{"compound": "CF2/W(110) adsorption system", "method": "rev-vdW-DF2", "remark": "this method missed its lab check; some starts fell apart, so it may be short-lived", "formation energy E_f with respect to gaseous HF, CH4 and H2 [eV]": 2.12}
{"compound": "CHCHC/Rh(211) adsorption system", "method": "r2SCAN+rVV10//rev-vdW-DF2", "remark": "the same calculation in rev-vdW-DF2 missed its lab check; the slab's lower magnetic state isn't used", "formation energy w.r.t. CH4(g) + H2(g) [eV]": 2.59}
{"compound": "CH2C/Ru(0001) adsorption system", "method": "r2SCAN+rVV10//rev-vdW-DF2", "remark": "the same calculation in rev-vdW-DF2 missed its lab check", "formation energy w.r.t. CH4(g) + H2(g) [eV]": 1.44}
{"compound": "Ta(cyclo[CCHCHCHCH]) adsorbed on N-terminated ε-TaN(10-11)", "method": "r2SCAN+rVV10//rev-vdW-DF2", "remark": "the same calculation in rev-vdW-DF2 missed its lab check", "ΔEf (vs. Ta(s), CH4(g), H2(g)) [eV]": 5.05}
{"compound": "CH3C adsorbed on Mo(111)", "method": "r2SCAN+rVV10//rev-vdW-DF2", "remark": "the same calculation in rev-vdW-DF2 missed its lab check", "formation energy w.r.t. CH4(g) + H2(g) [eV]": 1.23}
{"compound": "fluorine interstitial defect in a-In-Ga-O, In/Ga = 1/2", "system": "site occupied as fluoride at defect charge -1, F bound 1.95 Å from Ga and 2.11 Å from In, electron chemical potential at the CBM, ½F2 reference state", "method": "DD-PBE0", "remark": "a learned potential made the glass; not checked against measurements; one site in one model", "formation energy at charge -1 [eV]": -4.12}
{"compound": "CH adsorbed on Si-terminated CoSi2(111)", "method": "optB88-vdW//rev-vdW-DF2", "remark": "the same calculation in rev-vdW-DF2 missed its lab check", "formation energy w.r.t. CH4(g) + H2(g) [eV]": 1.95}
{"compound": "MoHCp adsorbed on Mo/Si-terminated tetragonal MoSi2(110)", "method": "rev-vdW-DF2", "remark": "this method missed its lab check", "ΔEf (vs. Mo(s), CH4(g), H2(g)) [eV]": 3.96}
{"compound": "RhH(PF3)3 adsorption on Si-terminated MnP-type RhSi(011), axes ordered b < a < c", "method": "rev-vdW-DF2", "remark": "this method missed its lab check", "E_f (vs. Rh(s), HF(g), PH3(g), H2(g)) [eV]": -7.87}
{"compound": "substitutional chlorine impurity (Cl_O) in amorphous In-Ga-Zn-O of composition In:Ga:Zn = 2:1:2", "system": "for EF at the conduction band minimum and ½Cl2 and ½O2 reservoirs, at the oxygen site formerly bound to zinc at 2.03 and 2.08 Å and indium at 2.11 and 2.25 Å", "method": "HSE06 (relaxed in HSE06)", "remark": "a learned potential made the glass; not checked against measurements; one site in one model; includes a lasting rearrangement of the glass; the glass itself moved as HSE06 relaxed it", "formation energy at charge -1 [eV]": 1.99}
{"compound": "interstitial Cl in amorphous In-Ga-Zn-O with an In:Ga:Zn atomic ratio of 2:1:1", "system": "at a site where it rests at charge -1 as a chloride ion, with Cl bonded to Zn at 2.53 Å, Ga at 2.58 Å, In at 2.68 Å, Fermi level at the conduction band minimum, against ½Cl2", "method": "r²SCAN", "remark": "a learned potential made the glass; not checked against measurements; one site in one model", "formation energy at charge -1 [eV]": -0.53}
{"compound": "CHNH surface species on NiSi(010) with Ni and Si in the outermost layer (axis lengths b < a < c)", "method": "rev-vdW-DF2", "remark": "this method missed its lab check", "formation energy E_f with respect to gaseous CH4, NH3 and H2 [eV]": 0.70}